Computed values

HgGeSe (P3m1), Ga substituting for Hg, 16.7% Ga by GGA-PBEsol => unit-cell edge length a 3.830 Å, lattice constant c 5.343 Å, average nearest-neighbor distance at the 6-coordinate dopant site 2.869 Å, relative variation of the volume per atom -2.918 %
orthorhombic CdZnGeO4 (#74), point defect In_Zn, 1 in 4 by r²SCAN => unit-cell edge length a 6.002 Å, cell parameter along the b axis 6.245 Å, lattice constant c 8.906 Å, average nearest-neighbor distance at the 6-coordinate dopant site 2.179 Å, relative variation of the volume per atom 3.260 %